Computed values

Crystal & Symmetry & Case & Functional & Remark & Result \\
\hline
NbInS2 & - & (11-20) film, about 8 Å thick, with Ta for the outermost Nb & DFT-r2SCAN & - & work function φ 4.13 eV \\
Cd3Zn4Se7 & R3 & neutral O interstitial, 28-atom cell, from the pure elements & DFT (LDA) & doubtful: it includes the strain energy of another functional's geometry & formation energy -0.62 eV \\
gadolinium aluminate & Imma & substitutional N on the O site (5-fold site), 1/24 substitution & DFT-PBEsol & - & a 5.222 angstrom; lattice constant b 7.460 angstrom; c-axis lattice parameter 5.285 angstrom; avg. dopant–NN distance (2 neighbors) 1.939 angstrom; ΔV_atom/V_atom 0.511 % \\
Ru2PtGa3 & P4/mmm & (110) surface, 8.6 Å film & v2-sregTM & - & density of states N(E) averaged over approximately EF ± 0.2 eV 0.723 states/eV per atom \\
Ca₃Ag₂Zn intermetallic & C2/m & substitutional Cd on the Ag site, 1/8 substitution & MS-PBEl & doubtful: it includes the strain energy of another functional's geometry & substitution energy E_sub -0.08 eV \\
Ge1 Mg3 Si1 & Pmc2₁ & - & LAK & doubtful: it includes the strain energy of another functional's geometry & enthalpy of formation 0.01 eV per atom \\
Co₃Ni₂ intermetallic & R3̄m & (101̄1) surface, t_film = 8.5 Å & MEAM (force field) & - & specific surface energy 2.04 J m⁻² \\
cadmium zinc sulfide (CdZnS₂) & I4̄2d & - & PET-OMAD-S (machine-learned potential) & - & cell volume per atom 21.8 Å³ per atom \\
Zr₂Nb₃Fe intermetallic & R3̄m & substitutional Ta on the Nb site, 1/12 substitution & DFT-PBEsol & - & a 5.521 angstrom; c-axis lattice parameter 12.31 angstrom; avg. dopant–NN distance (12 neighbors) 2.907 angstrom; ΔV_atom/V_atom 0.047 % \\
SrMg₂Ag₄ intermetallic & I4/mmm & - & DFT-HSE06 & - & theoretical VBM–CBM gap 0.00 eV \\
lanthanum cobalt nickel oxide (La₂CoNiO₆) & R3̄ & substitutional Mn on the Ni site, 1/4 substitution & DFT-r2SCAN & - & a 5.477 angstrom; c-axis lattice parameter 13.12 angstrom; avg. dopant–NN distance (6 neighbors) 1.919 angstrom; ΔV_atom/V_atom 0.151 % \\
6R-tantalum disulfide & - & substitutional Te on the Ta site (site 2 of 2), 1/8 substitution & TM & - & density of states N(E) averaged over approximately EF ± 0.4 eV 0.436 states/eV per atom \\